Q: What does GGA-PBEsol give for random substitution of copper by cobalt in Cu (space group Fm-3m) (2.9 for every 100 sites of the host lattice, starting from ferromagnetic order) (remark: a cell was relaxed with other moments than it ended with)?
A: The average magnitude of the atomic magnetic moments is 0.03 μ_B and the maximum magnitude of the on-site magnetic moment is 1.42 μ_B.

Q: What does r²SCAN give for Be/Sn co-doped zinc-blende AlN (12.5% Be and 12.5% Sn, as fractions of cation sites) (zero stress, one Al36Be6Sn6N48 special quasirandom structure (SQS)) (remark: not checked against measurements)?
A: The a lattice parameter is 4.398 Å.

Q: What does HSE give for an O vacancy with 2 N in place of 2 O beside it near the interface of amorphous SiO2 on β-Ga2O3(-201) (interface 1, 1.0 Å deep in β-Ga2O3) (remark: one site in one model; involves a charge at which two N have bonded as N2 or its anion; the defect moves or rebonds away from this site)?
A: The net magnetic moment (spin only) in charge state +3 is 1 μ_B and the largest atomic Hirshfeld spin population, on N, charge state +3 is 0.38 μ_B.

Q: What does r2SCAN+rVV10 give for wurtzite AlN with Sr on 25% of the cation sites and Ge on 25% of the cation sites (stress-free, one quasi-random Al24Sr12Ge12N48 cell)?
A: The ε11^S (static, ⊥ c) is 10.95 and the ε∥(0) for E ∥ c at fixed strain is 12.87.

Q: What does ωB97X-D3(BJ) give for gaseous MnHCp?
A: The magnitude of the dipole moment is 1.48 D.

Task: estimate the HSE06 on r2SCAN geometries result for a Zn atom (bonded to 4 O; 3.99 Å from the defect) at interstitial H (charge -1; as H on metal; nearest metals Ga at 1.5 Å, Zn at 2.8 Å, Zn at 2.9 Å, Ga at 3.1 Å and Ga at 3.2 Å) in Ga-Zn-O in the amorphous phase (Ga:Zn at. ratio 1:1) (remark: such values missed their lab check; a learned potential made the glass; usually not the lowest form at this charge; the sign means little, as η is near 1).
Answer: electric quadrupole interaction constant C_Q(⁶⁷Zn) -26.3 MHz

Q: What does ωB97X-D3(BJ) give for the reactant complex of the gas-phase protolysis MnCp2 + CH3C(O)OH → Mn(CH3C(O)O)Cp + CpH (sextet)?
A: The H-C internuclear distance for the bond formed in going from reactants to products is 2.17 Å and the H-C Mayer bond order (bond formed by the reaction) is 0.10.

Task: estimate the RPBE//rev-vdW-DF2 result for a Cp overlayer on the (100) face of iridium (1.19 nm² surface supercell) (remark: not checked against measurements; a forced packing, past saturation).
Answer: average formation energy per adsorbate at a coverage of 4.2 nm⁻², relative to gas-phase CH4 and H2 6.31 eV

Q: What does r²SCAN give for a single O vacancy in the near-interface region of an amorphous Al2O3/(-201)-oriented β-Ga2O3 structure (distance from interface 1 into the amorphous Al2O3: 5.0 Å) (remark: one site in one model; shallow levels aren't counted; a lower structure may be missing)?
A: The stable charge across the gap of β-Ga2O3 is 2 e.

Task: estimate the HSE result for Mn on Al's site in ScAl7N8 (space group Cm) (an ordered alloy, on the 2a site with 4 N neighbours at a mean 1.91 Å, with the pure elements as reservoirs) (remark: a hybrid suits this metal reservoir poorly; not checked against measurements).
Answer: defect formation energy E^f for a mid-gap Fermi level 2.19 eV, most stable charge state with the Fermi level at midgap -1 e, energy of formation for net charge +2 with the electron chemical potential at the VBM 0.56 eV, energy of formation for net charge +1 with the electron chemical potential at the VBM 1.28 eV, energy of formation for net charge 0 with the electron chemical potential at the VBM 2.77 eV and energy of formation for net charge -1 with the electron chemical potential at the VBM 4.87 eV

Task: estimate the r²SCAN result for Ca migration by the vacancy mechanism in NiAl (space group Pm-3m) (on Al's site, paired with a vacancy of Al) (remark: in the lowest pair an atom of Ni has filled the Al vacancy and left its own site empty).
Answer: Q_Bader(Ca), lowest-energy state 1.20 e, magnetic moment of the calcium atom in the minimum-energy configuration 0 μ_B, defect-induced volume change upon relaxation, lowest-energy state 5.3 Å³, shortest Ca–Ni interatomic distance in the most stable configuration 2.56 Å and shortest Ca–Al interatomic distance in the most stable configuration 2.86 Å

Task: estimate the PW6B95-D3(BJ)//ωB97X-D3(BJ) result for the gas-phase formation of Ta(PH2)Br4 and HBr from TaBr5 and PH3 by protonolysis (remark: the same calculation in ωB97M-V missed its lab check on activation energies).
Answer: 298 K activation enthalpy for the singlet channel measured from the separated-reactant asymptote 78.9 kJ mol⁻¹

Task: estimate the r2SCAN+rVV10 result for the reaction La-O + HCl → La-Cl + H-O of one molecule with one La-O bond in a-LaAlO3 (site picked for a low product: 2.6 Å bond, attacked La coordinated by 7 O, leaving O coordinated by 4 La at 97°, 113°, 126° to the bond) (remark: a learned potential made the glass; the molecule falls apart with no barrier).
Answer: theoretical cell bandgap at the Γ point after the reaction 4.39 eV

Q: What does r2SCAN molecular dynamics give for the recoil ejection of Br from the surface of initially bare amorphous InGaZnO4, then modified (added HBr: 3.4 per nm²) (kick along the outward normal to the Br atom, which has 1 Br-In bond to the surface and is outermost, 1.16 nm² cell at 0 K) (remark: not checked against measurements; the fragment may still share charge with the slab where its flight was stopped; a learned potential made the glass)?
A: The estimated outward translational energy of the desorbed Br atom after a recoil of 4.614 eV is 0.17 eV.

Task: estimate the ωB97X-D3(BJ) result for the gas-phase oxidative addition RhCp(CO) + GeH4 → RhH(GeH3)Cp(CO).
Answer: r(Ge···H) in the product (cleaved bond) 2.47 Å, MBO of the broken Ge–H bond in the product 0.07, Rh-Ge distance in the product (new bond) 2.39 Å, Rh–Ge Mayer bond order in the product (new bond) 0.85, Rh-H distance in the product (new bond) 1.55 Å and Rh–H Mayer bond order in the product (new bond) 0.82

Q: What does r²SCAN give for a (311)-oriented Pt surface (space group Fm-3m) (slab t = 15.4 Å, (1×1) relaxed, layer spacing at cut d = 1.19 Å, Pt site 2.24 Å below top atom) (remark: a lower, probably false magnetic state was set aside)?
A: The outward relaxation relative to the bulk-terminated position is -0.05 Å, the in-plane displacement from the bulk position is 0.01 Å, the Bader charge is 0.02 e and the closest Pt–Pt separation is 2.707 Å.

Q: What does r2SCAN on HSE06 geometries give for silicon incorporated on the hafnium sublattice next to magnesium incorporated on the hafnium sublattice in HfO2 (space group Pca21) (charge -1, spin 1/2, about C1 symmetry, nucleus: Mg with 6 O at 2.03 to 2.40 Å, part of the defect, 2.84 Å from the atom with the most spin) (remark: this charge is never the stable one; the electron may be partly the host's own)?
A: The ²⁵Mg quadrupolar coupling constant CQ is -6.10 MHz and the integrated spin magnetization in the atom's Voronoi volume is 0.000 electrons.

Q: What does harmonic transition-state theory on optB88-vdW//rev-vdW-DF2 give for Rh(CH2CHCH2)(CO)2* → Rh(CH2CHCH2)(CO)* + CO* on Rh(100) (remark: the same calculation in rev-vdW-DF2 missed its lab check on barriers; it probably has a faster way to split)?
A: The log₁₀ of the forward rate constant kf (s⁻¹) at 200 °C is 12.8, the log₁₀ of the forward rate constant kf (s⁻¹) at 300 °C is 12.9, the log₁₀ of the forward rate constant kf (s⁻¹) at 400 °C is 13.0, the common logarithm of the rate constant of the back reaction in s⁻¹ per site, at 300 °C and unit coverages is 9.6 and the log10 of the reaction probability per gas-surface collision at 300 °C is 0.0.

Task: estimate the RPBE on r2SCAN geometries result for platinum incorporated on the zirconium sublattice in ZrC (space group Fm-3m) (remark: not checked against measurements).
Answer: solution energy of Pt relative to bulk Pt and bulk Zr 4.88 eV

Task: estimate the r2SCAN+rVV10 result for the band of the Mo-C stretch of C bonded to three Mo, O and Ru (one mode per cell) at the reacting site after the step Ru(dmbd)(CO)3 → Ru(dmbd)(CO)2* + CO* (dmbd = 2,3-dimethylbutadiene) on adsorbate-free Mo(110) (1.1 nm² supercell) (remark: the product may have lower forms).
Answer: average length of the stretching bonds 2.187 Å, axial component of the bond's Cartesian interatomic force constant 3.8 eV/Å² and portion of the band attributable to the stated motion 23 %

Q: What does RPBE give for H diffusion along the coincidence interface of Rh(111) with bcc Ta(110) (matched at 6:5 surface cells, rotated by 19.5°, Ta strained by -0.4% and -2.4%) (remark: the same calculation in r2SCAN missed its lab check; an idealized interface; metastable, as the host can rebuild around the defect; the defect probably lies lower away from the interface)?
A: The Q along [-101] (formation + migration) is 0.41 eV, the Q along [1-21] (formation + migration) is 0.41 eV, the activation energy in the easiest direction minus the bulk value is 0.04 eV and the Qgb,min − Q_bulk + E_seg is -0.07 eV.

Q: What does ωB97X-D3(BJ) give for gaseous VCl3(OSiMe3) (name: trichloro(trimethylsiloxo)vanadium)?
A: The net Hirshfeld charge on the V atom is 0.42 e, the minimum Hirshfeld charge on a single Cl atom is -0.14 e, the max. Hirshfeld charge on one Cl atom is -0.12 e, the Hirshfeld charge on the trimethylsiloxo ligand is -0.01 e, the Hirshfeld spin density on V is 0.92 and the lowest integrated spin density on a single Cl atom (Hirshfeld partitioning) is 0.01.

Q: What does r²SCAN give for Ge (space group P63/mmc) (hexagonal-diamond structure, in tension along [0001], other stresses relaxed)?
A: The minimum phonon frequency over q-points commensurate with a small supercell at a tensile strain of 15% (excluding acoustic modes at Γ, imaginary given as negative) is 1.56 THz.

Q: What does harmonic transition-state theory on rev-vdW-DF2 give for the reaction Cu(hfac)(vtms)* → Cu(CF3C(O)CC(CF3)O)(vtms)* + H* on Al-terminated θ-CuAl2(001) precovered with 13.7 H per nm² (1.83 nm² cell, hfac: hexafluoroacetylacetonate, vtms: vinyltrimethylsilane, SiC5H12) (remark: this method missed its lab check on clean surfaces' barriers; the surface itself rearranges; the layer rearranges into a higher form than its reference, and a lower one may exist; it may split as it lands; the barrier may be far too high, as the path may not begin at the reactant's lowest pose; may include a further rebuilding of the surface; may be too fast, as any rise to the separated fragments isn't counted)?
A: The log₁₀ of the forward rate constant kf (s⁻¹) at 200 °C is -18.1, the log₁₀ of the forward rate constant kf (s⁻¹) at 300 °C is -12.6 and the log₁₀ of the forward rate constant kf (s⁻¹) at 400 °C is -8.8.